Calculated properties

* hexagonal TiNbB4(10-12) surface (P6/mmm): learned potential, on a structure that it relaxed and DFT didn't H adsorption energy from a machine-learned potential (geometry optimized with that potential, not DFT) -0.80 eV, E_ads of OH (MLIP energy and geometry, no DFT relaxation) -1.39 eV, MLIP-predicted ΔE_H* − ΔE_OH* on a structure relaxed with the MLIP only 0.60 eV
* Br|Si2|Cl with 12×10¹² electrons per cm²: r²SCAN Stark shift of the band gap 2 meV, capacitive effective thickness 1.43 nm
* MoSe2 grown in a hydrogen ambient (10^−0.5 bar, 675 °C, anion share 0.6) with Nb at a doping level of 10^15.3 cm⁻³ and given a post-growth anneal at 650 °C: VASP (PBEsol with hybrid band edges) (remark: in holes, at the solubility limit) log10 of the doping limit per cubic centimeter 20.66
* tetragonal CsAuGa2Al4 (P4/mmm): r2SCAN+rVV10 ΔEf -0.17 eV per atom
* rhombohedral RbKBi2O6 (R3), gap: HSE06, wavelength: 589, thickness: 500: an independent-particle absorption spectrum (r2SCAN, shifted to HSE06's gap) calculated absorption onset relative to the band gap 0.27 eV, n at 589 nm 2.06, birefringence at a wavelength of 589 nm 0.098
* orthorhombic Na5GdO4 (Pmmn): r²SCAN volumetric mass density 3.45 g/cm³, decomposition energy (negative if stable) 73 meV atom⁻¹, cohesive energy 4.00 eV per atom
* OsPt2B2 (P63/mmc): GGA-PBE volumetric mass density 16.70 g/cm³, decomposition energy (negative if stable) 76 meV atom⁻¹, cohesive energy 6.57 eV per atom, density of states at the Fermi level 0.52 per eV per atom
* TaPtGe (Pnma): r²SCAN volumetric mass density 15.55 g/cm³, decomposition energy (negative if stable) 85 meV atom⁻¹, cohesive energy 6.28 eV per atom, density of states at the Fermi level 0.45 per eV per atom